We ran DFT (PBEsol) on SrAlSi (I41md) and found that its volume is 23.6 Å³/atom.
When tetragonal AlB$_{3}$N$_{4}$ (P-4m2, tetragonal) (-1.5% uniaxial strain along [110]) is calculated with GW (G0W0 from HSE06), the calculated smallest direct gap is 5.392 eV.
When trigonal Hf$_{6}$N$_{2}$O (P-31m, trigonal) (at 5 GPa) is calculated with hybrid DFT (HSE06), the lowest optical phonon at the zone centre (negative if imaginary) is 108.2 cm⁻¹.
When rhombohedral Zr$_{4}$CN$_{3}$ (R-3m, rhombohedral) (+1.5% shear strain between [0001] and [1-100]) is calculated with PET-MAD-S 1.6 (machine-learned potential) (remark: without LO-TO splitting), the top optical phonon is 563 cm-1.
When rhombohedral Ti$_{2}$Ta$_{2}$C$_{3}$ (R3m, rhombohedral) is calculated with PBEsol+DMFT, the largest lasting moment of a d shell in the paramagnet is 0.076 μB, the largest instantaneous moment of a d shell is 1.522 μB and the mass enhancement of the quasiparticles is 1.041.
We ran DFT (PBEsol) on monoclinic SnCaBa$_{2}$Se$_{4}$ (P2/m, monoclinic) (remark: doubtful) and found that its mean electron mass is 0.42 m_e.
When TeBr3 (Cm) (at 1.5 GPa) is calculated with DFT-LDA, the volume is 28.7 Å³/atom.
When MgGeP2 (I-42d) (+2.4% uniaxial strain along [001]) is calculated with DFT (r2SCAN), the mean transverse strain is -0.839 %.
When rhombohedral Pt$_{2}$Nb$_{3}$Mo$_{3}$ (R32, rhombohedral) is calculated with DFT (r2SCAN) (remark: doubtful), the resistivity from phonons at 300 K (in the basal plane) is 177.9 μΩ cm, the resistivity from phonons at 300 K (along c) is 197.2 μΩ cm, the electron-phonon coupling constant λ is 1.514 and the electrons' mean free path at 300 K is 0.862 nm.
We ran DSH on orthorhombic Ca$_{3}$BaS$_{4}$ (Cmmm, orthorhombic) and found that its calculated band gap is 3.99 eV.
When rhombohedral Sb$_{2}$S$_{2}$Te (R-3m, rhombohedral) (-0.75% biaxial strain in the (0001) plane) is calculated with optB86b-vdW, the volume is 26.7 Å³/atom.
We ran rigid-ion Morse (force field) on rutile stannic oxide (P4$_{2}$/mnm, tetragonal) (+0.75% biaxial strain in the (100) plane) and found that its energy relative to the unstrained cell is 1.348 meV/atom and its mean in-plane stress, positive in tension is 2.394 GPa.